First-principles data

A C atom (bonded to 1 C at 1.68 Å and 4 Si at 1.79 to 1.92 Å; 2.0 Å from the defect's centre; 1.5 Å into the 4H-SiC from the interface at the Si face (0001) of 4H-SiC) at a C dangling bond (backed by three Si, a C adatom over a second-layer C) with added H (charge +2; 0.5 Å into the amorphous SiO2 from the interface at the Si face (0001) of 4H-SiC) in a stack of model 2 of the polar SiO2/4H-SiC interfaces was studied in HSE06 (remark: one small model of the interface; the defect has rebonded away from its first site), where its intrinsic-atomic-orbital (IAO) charge of C (ground state) equals -0.95 e.